Computed values

crystal, space group, functional, lattice thermal conductivity along a at 300 K by the Boltzmann equation in r2SCAN [W/(m K)], lattice thermal conductivity along b at 300 K by the Boltzmann equation in r2SCAN [W/(m K)], lattice thermal conductivity along c at 300 K by the Boltzmann equation in r2SCAN [W/(m K)], free path beyond which half of the heat is carried at 300 K by the Boltzmann equation in r2SCAN [nm], mean lattice thermal conductivity with one isotope of each element at 300 K by the Boltzmann equation in r2SCAN [W/(m K)], share of the heat-carrying phonons' scattering that is by four-phonon collisions at 300 K by the Boltzmann equation in r2SCAN [%]
orthorhombic YIn11N12, "Pmc2_1, no. 26", r2SCAN+rVV10, 37.19, 52.29, 61.84, 129.8, 51.64, 7.0